Simulation summary

Calculations on a (11-20)-oriented MgPbSnSe3 surface (space group P3m1) (6.2 Å slab) with GW (G₀W₀@r2SCAN) yield a calculated energy band gap of 1.50 eV.